Simulation summary

When Cu2MoS4 (P-42m) is calculated with r²SCAN+rVV10 and r²SCAN, the effective e33 along the optimum direction is 0.06 C/m2, the largest longitudinal piezoelectric modulus d is 2.1 pC/N, the max. piezo charge constant d (shear mode) is 3.7 pC/N, the absolute value of the hydrostatic piezoelectric modulus dh is 0.0 pC/N, the longitudinal piezoelectric g constant maximised over direction is 36.0 mV m/N and the maximum thickness-mode electromechanical coupling coefficient k_t² is 0.1 %.
When orthorhombic bismuth chromite is calculated with r²SCAN+U and HSE06, the electronic part of the relative permittivity (εel) is 6.53, the ε_ionic is 89.5, the index of refraction is 2.55, the linear birefringence is 0.037, the below-gap reflectance is 0.191 and the electronic part of the polarisability (αel) is 9.02 Å³ per formula unit.